DFT results

Within r2SCAN with HSE06 band edges, aluminum on the sulfur site (Al_S) in tetragonal Al2S3 in I41/amd (16h site at (0, 0.02, 0.41)) (remark: further charges may be stable) is found to have a transition level above valence band (+3/+1) of 1.51 eV, a transition level below conduction band (+3/+1) of 1.07 eV, a transition level above valence band (+1/-1) of 2.50 eV and a transition level below conduction band (+1/-1) of 0.09 eV.

Within r2SCAN on a learned potential's paths, O migration by the vacancy mechanism in Sr3IrO6 in R-3 (charge: -2, path: the easiest that leads in all three directions) is found to have a migration barrier in all three directions of 1.97 eV.

a monoclinic LaSi5(001) slab in C2/m (top layer Si, then Si and Si) was studied in r2SCAN, where its work function equals 5.1 eV.

The nitrogen self-interstitial (N_i) in wurtzite-derived Mg2PN3 was studied in HSE06, where its transition level above valence band (0/-1) equals 2.06 eV, its transition level below conduction band (0/-1) equals 3.00 eV, its transition level above valence band (-1/-3) equals 4.45 eV and its transition level below conduction band (-1/-3) equals 0.61 eV.

The (110) surface of Cs2KFeF6 in Fm-3m (ending in 2 F over Cs2KFeF2) was studied in r2SCAN+U, where its outer atoms move out from slab middle (F) equals -0.18 Å.

The (110) surface of Ta3Si in P42/n (ending in Ta over Ta and TaSi) was studied in r2SCAN, where its surface energy equals 2.4 J/m2.

Within HSE06, a defect pair of nitrogen substituting for oxygen and hafnium substituting for germanium (N_O–Hf_Ge) in hexagonal GeO2 (remark: the host may rearrange around Hf_Ge–N_O(+2); shallow levels aren't counted) is found to have a highest stable charge of 2 e.

Within HSE06, a random substitutional alloy of Gd2MoTiO7 in I41/a is found to have a calculated band gap of 1.4 eV.

Sulfur on the zinc site (S_Zn) in tetragonal Zn2SeS in P-4m2 was studied in r2SCAN with HSE06 band edges, where its transition level above valence band (+2/+1) equals 0.00 eV, its transition level below conduction band (+2/+1) equals 2.76 eV, its transition level above valence band (+1/0) equals 0.47 eV, its transition level below conduction band (+1/0) equals 2.28 eV, its transition level above valence band (0/-1) equals 1.69 eV and its transition level below conduction band (0/-1) equals 1.07 eV.

Within HSE06, monoclinic Y(NO3)3 in P21/c is found to have a calculated layer band gap of 5.38 eV.

a 6H-BaFeO3(10-11) slab in P63/mmc (top layer Fe, then BaO and, on the other side, top layer BaO, then Ba2O5) was studied in r2SCAN, where its mean surface energy equals 0.94 J/m² and its mean tensile surface stress averaged over directions equals -0.3 N/m.

Within r2SCAN, tetragonal Be2GeSiN4 in I-4 is found to have a formation energy of -1.1 eV/atom.